## monteponite (CdO), $\mathrm{Mn_{i}}$
DFT (r2SCAN) results
interstitial manganese binding energy: -1.83 eV
relaxation volume Ω$_{rel}$ of an interstitial manganese atom: 27.2 Å3
change in total cell magnetisation on addition of one manganese atom: 5.03 μB